## Mo2C [Pbcn], gold substitutional on molybdenum
RPBE on r²SCAN geometries results
remark: not checked against measurements
defect formation energy of dissolved Au, chemical potentials fixed by bulk Au and bulk Mo: 2.89 eV

## monoclinic ZrO2 [P21/c], tungsten substitutional on zirconium, charge +1, spin 1/2, about C1 symmetry, nucleus: Zr with 7 O at 2.04 to 2.27 Å, 3.33 Å from the atom with the most spin
hybrid DFT (HSE06) results
remark: hardly checked against measurements for such a metal; the isotropic part is numerically unsure by about 3 MHz; the isotropic part lacks core polarization
⁹¹Zr principal hyperfine coupling constant of smallest magnitude: -4.58 MHz
intermediate-magnitude principal value of the ⁹¹Zr hyperfine tensor: -5.05 MHz
⁹¹Zr hyperfine interaction tensor eigenvalue of greatest magnitude: -6.52 MHz

## a-Nb2O5, one Kr atom, at one cell's bottleneck, in a ring of 6 Nb and 6 O atoms, centred 1.84 Å from the nearest atom of the undisturbed glass, closest contact Kr to O 2.70 Å
r²SCAN+rVV10 results
remark: not checked against measurements; a learned potential made the glass
permeation activation energy EP (maximum along the most favorable pathway through the glass, measured from the free gas): 2.44 eV
ETS − E_min for diffusion (TS: highest point of the easiest path through the glass, min: lowest-energy site): 2.14 eV
zero-point energy correction to the permeation barrier: 0.02 eV

## gaseous Cu(acac)(PF3), name: (acetylacetonato)(trifluorophosphine)copper
G0W0@ωB97X-D3(BJ)//ωB97X-D3(BJ) results
remark: not checked against measurements
EB of occupied level 13 (numbered from the HOMO, degenerate levels grouped): 14.2 eV
EB of occupied level 14 (numbered from the HOMO, degenerate levels grouped): 14.4 eV
EB of occupied level 15 (numbered from the HOMO, degenerate levels grouped): 14.9 eV
EB of occupied level 16 (numbered from the HOMO, degenerate levels grouped): 16.0 eV
EB of occupied level 17 (numbered from the HOMO, degenerate levels grouped): 16.2 eV
EB of occupied level 18 (numbered from the HOMO, degenerate levels grouped): 16.3 eV